First-principles data

pristine aluminum (111) substrate, W atom (in C4O4W; bonded to 4 C, and to 4 Al of the surface) of the adsorbed product of the step W(CO)5* → W(CO)4* + CO* (earlier: W(CO)6 dissociates at its bond to CO), adsorbed at an areal density of 0.91/nm² by PBEsol ΔSCF on r2SCAN+rVV10 geometries (remark: its lab check passed, but had no case like this; its calibration, in a metal, may not carry over; the product may have lower forms; less sure for a transition metal in a compound) -> core-level W 4f7/2 binding energy (from the Fermi level, calibrated to one measured line) 31.11 eV
pristine tungsten (110) substrate, W atom (in Cl4W; bonded to 4 Cl, and to 4 W of the surface) of reacted WCl6 (split into Cl4W (on W) and 2 × Cl (on W)), adsorbed at an areal density of 0.88/nm² by r2SCAN ΔSCF on r2SCAN+rVV10 geometries (remark: its lab check passed, but had no case like this; other products may be lower; less sure for a transition metal in a compound) -> core-level W 4f7/2 binding energy (from the Fermi level, calibrated to one measured line) 31.64 eV, core-level W 4f7/2 binding-energy shift (relative to the substrate's own line) 0.25 eV, initial-state part of the W 4f7/2 shift (relative to the substrate's own line) 0.69 eV, final-state (screening) part of the W 4f7/2 shift (relative to the substrate's own line) -0.44 eV